First-principles data

Calculations on polar orthorhombic (Pca21) ZrO2 with Sm on 6.25% of the cation sites and compensating vacancies on 1.56% of the O sites (stress-free, one quasi-random Zr30Sm2O63 cell, single domain, axis 1 the long one and 3 along the polarization as counted from fluorite) with LDA (remark: not checked against measurements) yield a piezoelectric constant e33 of -1.81 C/m², a piezoelectric constant e31 of -0.88 C/m², a piezoelectric constant e32 of -1.70 C/m², a piezoelectric constant e15 of -0.11 C/m² and a piezoelectric constant e24 of 0.77 C/m². With r²SCAN+rVV10, we obtain for t-ZrO2:Ga (P42/nmc) with 12.5% Ga on the cation sublattice and 3.12% charge-compensating V_O on the O sublattice (on a (001) polar-phase template at 0% epitaxial strain, in its own energetically favored orientation, one Zr28Ga4O62 quasirandom configuration) (remark: the tetragonal cell is distorted, and is tetragonal only on average) an effective coordination number of Ga of 4.2, a mean bond length of Ga of 1.904 Å, an effective coordination number of Zr of 6.4, a mean bond length of Zr of 2.143 Å, an effective coordination number of O of 3.1 and a mean bond length of O of 2.110 Å. With HSE06 + Boltzmann transport with a constant relaxation time, we obtain for hexagonal Laves phase Ru2Sc (r2SCAN-optimized geometry) (remark: the same calculation in r2SCAN missed its lab check on Hall coefficients for a constant mean free path; a component's sign depends on the scattering that is assumed; so anisotropic that a polycrystal's value can lie far from the mean) an ordinary weak-field Hall coefficient at 295 K (negative if electron-like) (field along a) of 2.13 ×10⁻¹⁰ m³/C, an ordinary weak-field Hall coefficient at 295 K (negative if electron-like) (field along c) of 3.58 ×10⁻¹⁰ m³/C and an ordinary weak-field Hall coefficient at 295 K (negative if electron-like) (averaged over directions) of 2.62 ×10⁻¹⁰ m³/C. With r²SCAN+rVV10, we obtain for H on Se's site in free-standing monolayer 2H-WSe2 (remark: a lower bound, as the guest's own compounds aren't counted; not checked against measurements) a formation energy when neutral (W-rich, with H from H2 gas) of 1.81 eV and a formation energy when neutral (Se-rich, with H from H2 gas) of 2.62 eV. Calculations on the reaction SiHCl3(g) → SiHCl2* + Cl* (dissociative adsorption; SiHCl2 goes to the Ge atom and Cl to the Si atom) at neighbouring atoms of two dimers in one row (bare Si and bare Ge) on otherwise H-covered Si(001) with a (2×1) reconstruction (in-plane supercell area 2.36 nm²) with RPBE//r²SCAN+rVV10 (remark: not checked against measurements) yield an adsorption energy before reaction (negative if bound) of 0.25 eV and a reaction energy (from the separated reactants to the product) of -1.56 eV. Calculations on the reaction O-H* + Hf(MeCp)2Me(OMe) → O-Hf(MeCp)2(OMe)* + CH4 (Hf(MeCp)2Me(OMe) = methoxo(methyl)bis(methylcyclopentadienyl)hafnium) on amorphous HfO2 with 6.7 OH per 100 Å² of surface (lateral cell area 1.19 nm², under 10 Pa of gas) with transition-state theory on HSE06-D3(BJ)//r²SCAN+rVV10 (remark: r2SCAN+rVV10 missed its lab check on sticking probabilities; a lower path may exist; one patch of a glass that a learned potential made; with estimated vibrations) yield a Arrhenius activation energy of the reaction from the adsorbed state (250 °C) of 1.10 eV, a log10 of the rate constant of the reaction from the adsorbed state in s⁻¹ (250 °C) of 0.0, a log10 of the reverse rate constant in s⁻¹ (250 °C) of -8.7 and a log10 of the reaction probability per collision (250 °C) of -2.3. Calculations on the gas-phase dissociative ionization e⁻ + Fe(CO)4(NCMe) → Fe(CO)3(NCMe) + CO⁺ + 2 e⁻ (NCMe: acetonitrile) with ωB97M-V//ωB97X-D3(BJ) (remark: not checked against measurements; the double hybrid and the other functionals disagree) yield a thermochemical threshold energy at 0 K of 15.17 eV. Calculations on an adsorbed silicon atom on the Si-terminated surface of (10-11)-oriented C40 VSi2 (top atoms rearranged into the most stable geometry found in the bulk-terminated surface cell) with PBEsol (remark: the same calculation in r2SCAN missed its lab check on pure metals' adatoms; a lower path may exist; uses lower magnetic states in which it wasn't relaxed; this form of the face wouldn't be stable in equilibrium) yield a migration barrier (across [010]) of 0.91 eV. With PBEsol on r²SCAN geometries, we obtain for In in solid solution in WSi2 (tungsten silicide) (space group I4/mmm, #139) (element-rich limits at μi = μi(pure element) or where a vacancy formation energy reaches zero, other compounds neglected) (remark: the same calculation in r2SCAN missed its lab check; may not be converged with the cell's size; this route is in doubt) an equilibrium activation energy of diffusion by Si vacancies, from its most stable site (W-rich) of 2.30 eV and an equilibrium activation energy of diffusion by Si vacancies, from its most stable site (Si-rich) of 2.97 eV. Calculations on SH⁻ formation via Sn atom loss upon electron attachment to gas-phase Sn(SH) with CCSD(T)//ωB97X-D3(BJ) (remark: not checked against measurements; an atom's spin-orbit lowering may be too small) yield a thermochemical threshold energy at 0 K of 0.68 eV. Calculations on the AbA BcB CbC BcB polytype of 4-layer MoS2 (stacking sequence read from the bottom up, capital letters denote anions) with r²SCAN+rVV10 yield a lattice constant (fixed at the lone layer's) of 3.171 Å. Calculations on a pair of neutral Li and Tc atoms in vacuum (zero of energy at infinitely separated atoms, lowest electronic state obtained) with scalar-relativistic CCSD(T) (remark: not checked against measurements; less sure, as one determinant describes the pair poorly) yield an interaction energy (2.2 Å apart) of -0.541 eV. Calculations on Cu2Sb2Sr (space group P4/nmm, #129) (r2SCAN-optimized geometry) with LAK + Boltzmann transport with a constant mean free path (remark: the same calculation in r2SCAN missed its lab check; so anisotropic that a polycrystal's value can lie far from the mean) yield an ordinary weak-field Hall coefficient at 295 K (negative if electron-like) (field along a) of 7.15 ×10⁻¹⁰ m³/C, an ordinary weak-field Hall coefficient at 295 K (negative if electron-like) (field along c) of 2.52 ×10⁻¹⁰ m³/C and an ordinary weak-field Hall coefficient at 295 K (negative if electron-like) (averaged over directions) of 5.61 ×10⁻¹⁰ m³/C. Calculations on the dissociation of adsorbed CH3CH(CH3)OH into adsorbed CH3CH(CH2)OH and H on Co(0001) with harmonic transition-state theory on RPBE//rev-vdW-DF2 yield a log10 of the forward rate constant in s⁻¹ (200 °C) of 1.0, a log10 of the forward rate constant in s⁻¹ (300 °C) of 3.0, a log10 of the forward rate constant in s⁻¹ (400 °C) of 4.3, a log10 of the backward rate constant in s⁻¹ (300 °C, per site at unit coverages) of 7.6 and a log10 of the reaction probability per collision from the gas (300 °C) of -14.7. Calculations on aqueous-phase [Hf(OH)(H2O)7]3+ (singlet complex with a dodecahedral structure) with ωB97M-V/SMD//B3LYP-D4 with no outer waters yield an intrinsic atomic orbital charge on Hf of 1.81 e, a mean intrinsic atomic orbital charge per water ligand of 0.23 e, an intrinsic atomic orbital charge on the hydroxide ligand of -0.41 e and an intrinsic atomic orbital charge on the most positive H of 0.453 e. With r²SCAN, we obtain for Mg at the Σ13 (320)[001] symmetric tilt grain boundary in fcc Cu (one solute atom per 0.69 nm²) (remark: only its sign was checked against measurements) a Rice-Wang change in the work of separation per solute atom (negative if embrittling) (solute at its most stable site on either fracture surface) of -0.19 eV and a change in the work of separation per area (solute at its most stable site on either fracture surface) of -0.04 J/m². With rev-vdW-DF2, we obtain for *CH3CHC(CH)CHCHCH → *CHCHCHCCH + *CH3CH on the Si-terminated (111) facet of CoSi2 (remark: not checked against measurements) a reaction energy (each species adsorbed separately) of 0.07 eV. With PBEsol ΔSCF on HSE06 geometries, we obtain for a Hf atom (bonded to 7 O at 2.06 to 2.46 Å; 2.0 Å from the defect's centre; 1.4 Å into the orthorhombic Hf0.5Zr0.5O2 from the interface) at an O vacancy (charge +2; 0.3 Å into the orthorhombic Hf0.5Zr0.5O2 from the interface) in a stack of o-Hf0.5Zr0.5O2(100)/a-SiO2 heterostructure (remark: atoms' shifts narrowly missed their lab check; one small model of the interface; the alloy is an ordered stand-in; includes a wider rearrangement of the stack; atoms move off their sites; the defect has rebonded away from its first site; the frozen core made Hf's shifts 21% too large in test molecules) a core-level Hf 4f binding-energy shift (relative to the same atom without the defect) of 0.61 eV, an initial-state part of the Hf 4f shift (relative to the same atom without the defect) of 0.62 eV and a final-state (screening) part of the Hf 4f shift (relative to the same atom without the defect) of -0.01 eV. With r²SCAN+rVV10, we obtain for monoclinic (P21/c) Hf0.5Zr0.5O2 with La on 6.25% of the cation sites and compensating vacancies on 1.56% of the O sites (clamped to the polar phase's (001) plane at +3% biaxial strain, in its own lowest orientation, one quasi-random Hf15Zr15La2O63 cell) (remark: not checked against measurements) a theoretical band gap (counting any defect levels) of 4.0 eV. With r²SCAN molecular dynamics, we obtain for one impact of a neutral 6.8 eV Xe atom on clean Pt(111) surface (target at 0 K, bombarded at 45° to the normal, line of incidence 1.72 and 1.99 Å from two Pt atoms in the top surface plane, depth zero at the highest host atom, negative on the vacuum side) (remark: one trajectory, not a mean) a kinetic energy of the slab (at 135.2 fs) of 1.15 eV, a kinetic energy of the slab (at 187.8 fs) of 0.88 eV, a kinetic energy of the slab (at 237.7 fs) of 0.70 eV, a kinetic energy of the slab (at 287.2 fs) of 0.89 eV, a kinetic energy of the slab (at 336.8 fs) of 1.11 eV and a kinetic energy of the slab (at 380.7 fs) of 0.98 eV. With transition-state theory with Eckart tunneling on PBE0-D3(BJ)//ωB97X-D3(BJ), we obtain for the gas-phase protolysis Ga(C2H5)3 + HI → Ga(C2H5)2I + C2H6 (remark: the same calculation in ωB97M-V missed its lab check on rates) a log10 of the rate constant in cm³ molecule⁻¹ s⁻¹ (100 °C, high-pressure limit) of -13.0, a log10 of the rate constant in cm³ molecule⁻¹ s⁻¹ (200 °C, high-pressure limit) of -13.1, a log10 of the rate constant in cm³ molecule⁻¹ s⁻¹ (300 °C, high-pressure limit) of -13.1 and a log10 of the rate constant in cm³ molecule⁻¹ s⁻¹ (400 °C, high-pressure limit) of -13.1. Calculations on (cyclopentadienyl)tris(dimethylamido)hafnium adsorbed on a full inhibitor layer of 1,2,4-triazole (bound by triazole + NH2* → C2H2N3* + NH3; 3.4 per nm²) on amorphous Si3N4 with 4.3 NH2 and 4.3 NH per nm² (1.16 nm² cell) with transition-state theory on HSE06-D3(BJ)//r²SCAN+rVV10 (remark: not checked against measurements; one patch of a glass that a learned potential made; the slab has a lower form; with estimated vibrations) yield a log10 of the rate constant of molecular desorption in s⁻¹ (150 °C) of 12.0. With r²SCAN+rVV10, we obtain for the reaction La(CH3)3* → La vacancy + La(CH3)3(g) at a top La atom (originally bonded to 8 Cl) on LaCl3 surface with (10-10) orientation (1.96 nm² slab cell) (remark: not checked against measurements) a desorption energy of the etch product of 3.89 eV. With CCSD(T)//ωB97X-D3(BJ), we obtain for electron-impact polar dissociation of OsS gas to S⁻ + Os⁺ (remark: not checked against measurements; includes a large, rough spin-orbit shift) a thermochemical threshold energy at 0 K of 10.21 eV.